| formula | space group | functional | volume V after geometry optimisation with a machine-learned force field [Å3/atom] | MLFF-predicted E_form after MLFF relaxation [eV atom⁻¹] | energy relative to competing phases from a machine-learning potential at its own optimized geometries [meV atom⁻¹] |
|---|---|---|---|---|---|
| GdTa2B6 | P63/mmc | the learned potential PET-OMATPES, at its own relaxed structure and not DFT's | 10.50 | -0.640 | 111 |
| tetragonal KU2O6 | P4/mmm | the learned potential PET-OMATPES, at its own relaxed structure and not DFT's | 16.64 | -3.250 | 30 |
| Ba2Fe6Cu3As7 | Imm2 | the learned potential PET-OMATPES, at its own relaxed structure and not DFT's | 19.12 | -0.301 | 78 |
| trigonal Sc2UO4Te | P-3m1 | the learned potential PET-OMATPES, at its own relaxed structure and not DFT's | 15.69 | -2.993 | 299 |
| trigonal Mn3Ni3GeAs2 | P3m1 | the learned potential PET-OMATPES, at its own relaxed structure and not DFT's | 14.60 | -0.417 | 21 |
| triclinic Re3N3F14 | P1 | the learned potential PET-MAD, at its own relaxed structure and not DFT's | 14.10 | -1.884 | -3 |
| KFeUO5 | P321 | the learned potential PET-OMATPES, at its own relaxed structure and not DFT's | 16.10 | -2.517 | 96 |
| orthorhombic Ru2IrZn5 | Pnma | the learned potential PET-MAD, at its own relaxed structure and not DFT's | 13.47 | -0.079 | 146 |
| trigonal ScBe2CN | P3m1 | the learned potential PET-MAD, at its own relaxed structure and not DFT's | 8.67 | -0.955 | 99 |
| NiGeAs | Cmcm | the learned potential PET-OMATPES, at its own relaxed structure and not DFT's | 16.35 | 0.064 | 295 |
| SrCrO2F | P42/mnm | the learned potential PET-OMATPES, at its own relaxed structure and not DFT's | 11.94 | -3.007 | 145 |
| orthorhombic GdO2H | Pmn21 | the learned potential PET-OMATPES, at its own relaxed structure and not DFT's | 12.07 | -2.730 | 52 |
| Ca2Cr2Si2C | I4/mmm | the learned potential PET-OMATPES, at its own relaxed structure and not DFT's | 17.39 | -0.381 | 31 |
| hexagonal MgPdAs | P63/mmc | the learned potential PET-MAD, at its own relaxed structure and not DFT's | 17.43 | -0.488 | 152 |
| hexagonal CsNaCuS3 | P-62m | the learned potential PET-MAD, at its own relaxed structure and not DFT's | 27.94 | -0.663 | 189 |
| rhombohedral Ba2Rh3In | R-3m | the learned potential PET-MAD, at its own relaxed structure and not DFT's | 22.06 | -0.343 | 44 |